anatase TiO2 with 1 Be for Ti and 2 Ta for Ti in 8 formula units, lowest arrangement found, stress-free, space group P1 by r2SCAN+rVV10 (remark: not checked against measurements) → smallest lattice constant 3.780 Å, median cell edge length 3.811 Å, longest unit-cell edge 9.641 Å, volume per f.u. 34.72 Å^3, greatest distance of any atom from its ideal site 0.83 Å
rearranged amorphous Si3N4 with F and NH, one impact of a neutral 25 eV Ar atom, incident along the normal, aimed at a point 0.1 Å from the middle of the widest gap between the top atoms, on a line that passes 0.24 Å from H 1.7 Å below the top and 0.37 Å from N 2.5 Å below the top, slab at 0 K by r2SCAN molecular dynamics (remark: not checked against measurements; one trajectory, not a mean; a learned potential made the glass) → final polar angle of the scattered Ar atom relative to the surface normal 13 °, angle between the incoming and outgoing velocity vectors of the reflected argon 167 °
gas-phase electron-impact dissociative ionization e + CF3SH → CF3⁺ + SH + 2e, parent molecule: trifluoromethanethiol by PBE0-D3(BJ)//ωB97X-D3(BJ) (remark: not checked against measurements) → Eth (thermochemical, 0 K) 12.25 eV
a-InGaZnO (In:Ga:Zn = 1:3:2), O atom (neighbours Ga at 1.83 Å (which has 4 O), Zn at 1.97 Å (3 O), In at 2.12 Å (5 O); H at 2.08 Å; 2.08 Å from the defect) at an O vacancy holding two H (charge +1; as two H on metals; the missing O was bonded to 1 In, 1 Ga and 2 Zn; nearest metals Ga at 1.7 Å, Zn at 1.9 Å, Zn at 2.3 Å, In at 2.8 Å and Zn at 3.5 Å) by DFT-r2SCAN (remark: a learned potential made the glass; this form is never the stable one in HSE06) → s-orbital spin population in the atom's PAW sphere 0.013 electrons, p spin population ρp inside the atom's PAW sphere 0.173 electrons
cubic boron nitride, Cl atom occupying a N lattice site (Cl_N), charge state +2 by DFT-HSE06 (remark: from a small supercell, whose images affect the defect strongly) → radial distance R of the 4 nearest B atoms from Cl 1.84 Å, longitudinal force constant ΦL(Cl–B) for the 4 B atoms nearest to Cl 6.6 eV/Å²
vacuum-separated ZrO2 (011) slab containing 8 cation planes and constructed from the non-centrosymmetric orthorhombic structure (space group Pca2_1), polar axis ∥ c, double-sided HCl adsorption at 3 per 38 Å² per face by r2SCAN+rVV10 (remark: not checked against measurements; it may have no barrier to the lower form; only metastable) → mean bond length of Cl bound to 1 cation (at the polarization's negative face) 2.40 Å, mean Bader charge of Cl bound to 1 cation (at the polarization's negative face) -0.63 e, mean Bader charge of ClH bound to no cations (at the polarization's negative face) -0.01 e, avg. O bond length (O CN = 3, negative polar face) 2.09 Å, mean Bader charge qB of oxygen with 3 cation neighbours at the negatively polarised face -1.30 e, mean length of the bonds from OH to its 3 coordinating metal ions at the negative polar termination 2.33 Å
CsCl-type LaZn (space group #221), r2SCAN-relaxed structure by r2SCAN + spin-orbit coupling (remark: the lattice has imaginary phonons at 295 K in one or more functionals) → ballistic conductance per unit area across the (001) plane 0.565 ×10¹⁵ S/m², ballistic conductance per unit area across the (110) plane 0.619 ×10¹⁵ S/m², ballistic conductance per unit area across the (111) plane 0.635 ×10¹⁵ S/m²
the reaction I2* → 2 I* on Al/Ni-terminated NiAl(110) by harmonic transition-state theory on rev-vdW-DF2 (remark: this method missed its lab check on barriers; no saddle, as the path falls straight to the products; a reactant or product has no intact minimum) → log10 of the reverse rate constant in s⁻¹ at 300 °C, per site at unit coverages 5.8
wurtzite-type AlN with calcium substituted on 25% and germanium on 25% of the cation sites, zero pressure, one Al24Ca12Ge12N48 SQS, single-domain state by r2SCAN+rVV10 (remark: this method missed its lab check) → piezoelectric modulus d33 8.4 pm/V, piezoelectric modulus d31 -3.7 pm/V, piezoelectric modulus d15 -3.7 pm/V, effective piezoelectric coefficient d33,f of a clamped film along c 5.39 pm/V
rhenium (space group #194), Ag diffusion by exchange with a vacancy, replacing rhenium, with a rhenium-site vacancy as its partner by DFT-r2SCAN (remark: not checked against measurements) → Em in the (001) plane 1.81 eV, upper bound on the 3D migration barrier 2.05 eV, highest saddle-point energy for solute jumps, relative to the most stable solute–vacancy pair 1.48 eV, vacancy–solute binding energy, positive for attraction 0.23 eV
Al2O3 on Al0.25Ga0.75N(0001), O atom (bonded to 2 Al at 1.69 to 1.73 Å with an angle of 120°; 4.9 Å into the amorphous Al2O3 from the interface at the Ga face (0001) of Al0.25Ga0.75N) in a stack by r2SCAN ΔSCF on HSE06 geometries (remark: atoms' shifts narrowly missed their lab check; one small model of the interface; the glass has partly ordered) → O 1s core-electron binding energy shift (ΔCEBE), with the a-Al2O3 interior average set to zero -1.34 eV
gas-phase ligand exchange Ru(EtCp)2 + AlCl3 → Ru(EtCp)Cl + Al(EtCp)Cl2 by transition-state theory with Eckart tunneling on ωB97M-V//ωB97X-D3(BJ) (remark: not checked against measurements; in ωB97M-V at 300 °C it's limited by the products' separation, so only an upper bound) → log10 of the per-collision reaction probability at 100 °C in the high-pressure limit -31.2, log10 of the per-collision reaction probability at 200 °C in the high-pressure limit -24.1, log10 of the per-collision reaction probability at 300 °C in the high-pressure limit -19.5, log10 of the per-collision reaction probability at 400 °C in the high-pressure limit -16.3
Ag3Sb (space group #59), crystal structure from r2SCAN, cell edges a, c, b in order of increasing length by HSE06 + Boltzmann transport with a constant relaxation time (remark: the same calculation in r2SCAN missed its lab check on Hall coefficients for a constant mean free path; a component's sign depends on the scattering that is assumed) → low-field Hall coefficient R0 for H ∥ a at T = 295 K -28.8 ×10⁻¹⁰ m³/C, ordinary Hall coefficient R0 at 295 K in a weak field parallel to b (negative for electron-like carriers) 5.08 ×10⁻¹⁰ m³/C, ordinary Hall resistivity per unit field ρH/B at 295 K for weak B along c (negative for electron-like conduction) -3.56 ×10⁻¹⁰ m³/C, ordinary Hall coefficient R0 in the weak-field limit at 295 K, averaged over directions (negative for electron-like carriers) -9.08 ×10⁻¹⁰ m³/C
zinc blende AlN with Mg on 16.7% of the cation sites and V on 8.33% of the cation sites, stress-free, one quasi-random Al36Mg8V4N48 cell by HSE06 on r2SCAN+rVV10 geometries (remark: not checked against measurements; a structure has almost no gap, so the k-mesh may be too coarse) → energy relative to the wurtzite phase 113.7 meV per formula unit
gas-phase reaction InCl3(CO) → InCl3 + CO by a collision-limit estimate on CCSD(T)//PBE0-D3(BJ) (remark: not checked against measurements; at the collision or kT/h limit) → common logarithm of an upper bound on the high-pressure-limit rate constant in s⁻¹ at 200 °C 13.0
reaction Mo(CH2CHCH2)Cp(CO)2(g) + 3 CH3CH(CH3)OH(g) → Mo(s) + 3 CH3C(CH3)O(g) + 8/3 CH3CHCH2(g) + 2 CO(g) by ωB97M(2) with measured sublimation enthalpies (remark: the same calculation in ωB97M-V missed its lab check) → 298 K reaction enthalpy 1.81 eV